DFT results

Formula & Space group & Method & Remark & Result \\
\hline
Ti$_{2}$CoMgO$_{6}$ & R3 & DFT-HSE06 & - & maximum local magnetic moment 2.60 μB; saturation magnetization 0.00 T; energy of the lowest non-ferromagnetic order relative to the ferromagnetic state -1 meV per magnetic atom \\
MgNiTa4O12 & Cmmm & PBE0 & - & maximum local magnetic moment 1.73 μB; saturation magnetization 0.00 T; energy of the lowest non-ferromagnetic order relative to the ferromagnetic state -3 meV per magnetic atom \\
AgMoO3 & F-43m & DFT-r2SCAN & - & maximum local magnetic moment 0.30 μB; saturation magnetization 0.08 T; spin polarization ratio at the Fermi energy (absolute value) 100 %; energy of the lowest non-ferromagnetic order relative to the ferromagnetic state 25.5 meV per magnetic atom \\
Ti$_{2}$CBi & R$\bar{3}$m, #166 & DFT-r2SCAN & the magnetic order is undecided & maximum local magnetic moment 0.10 μB; saturation magnetization 0.05 T; spin polarization ratio at the Fermi energy (absolute value) 14 %; energy of the lowest non-ferromagnetic order relative to the ferromagnetic state 1.5 meV per magnetic atom \\
perovskite CdVO$_{3}$ & Pnma, #62 & r2SCAN+U & - & maximum local magnetic moment 0.79 μB; saturation magnetization 0.00 T; energy of the lowest non-ferromagnetic order relative to the ferromagnetic state -19 meV per magnetic atom \\
EuZr6WO16 & P1 & DFT-r2SCAN & the magnetic order is undecided & maximum local magnetic moment 6.30 μB; saturation magnetization 0.28 T; energy of the lowest non-ferromagnetic order relative to the ferromagnetic state 0.0 meV per magnetic atom \\
Zr$_{5}$AgHg$_{2}$ & I4/mcm, #140 & DFT-r2SCAN & - & maximum local magnetic moment 0.56 μB; saturation magnetization 0.27 T; spin polarization ratio at the Fermi energy (absolute value) 5 %; energy of the lowest non-ferromagnetic order relative to the ferromagnetic state 5 meV per magnetic atom \\
TaNi & R-3m & DFT-r2SCAN & the magnetic order is undecided & maximum local magnetic moment 0.54 μB; saturation magnetization 0.11 T; spin polarization ratio at the Fermi energy (absolute value) 3 %; energy of the lowest non-ferromagnetic order relative to the ferromagnetic state 0.0 meV per magnetic atom \\
SnV$_{2}$I$_{6}$ & R3m, #160 & r2SCAN+rVV10 & - & maximum local magnetic moment 2.69 μB; saturation magnetization 0.22 T; energy of the lowest non-ferromagnetic order relative to the ferromagnetic state 1 meV per magnetic atom \\
Ti$_{4}$W$_{6}$O$_{25}$ & Cmcm, #63 & r2SCAN+U & - & maximum local magnetic moment 0.68 μB; saturation magnetization 0.00 T; energy of the lowest non-ferromagnetic order relative to the ferromagnetic state -10 meV per magnetic atom \\
Cs2AuH2 & R-3m & r2SCAN+rVV10 & the magnetic order is undecided & maximum local magnetic moment 0.02 μB; saturation magnetization 0.04 T; spin polarization ratio at the Fermi energy (absolute value) 36 % \\
2H-niobium disulfide & P6$_{3}$/mmc, #194 & r2SCAN+rVV10 & - & maximum local magnetic moment 0.42 μB; saturation magnetization 0.00 T; energy of the lowest non-ferromagnetic order relative to the ferromagnetic state -6 meV per magnetic atom \\